DFT results

ordered CdS0.5Se0.5 (P3m1), at 0.5 GPa / HSE06@PBE / computed direct gap Eg,dir: 1.631 eV